formula & system & functional & remark & tensile surface stress along the 5.26 Å in-plane lattice vector (compression negative) [N/m] & surface stress in the in-plane direction orthogonal to the 5.26 Å edge of the surface cell (positive values tensile) [N/m] & unsigned shear surface stress along the cell's 5.26 Å side [N/m] \\
\hline
free-standing (001) slab of antipolar orthorhombic (Pbca) ZrO$_{2}$ with 8 cation layers & indices defined for lattice constants 10.1, 5.3, 5.1 Å, nothing adsorbed & r2SCAN+rVV10 & not checked against measurements & 0.79 & 1.08 & 0.00 \\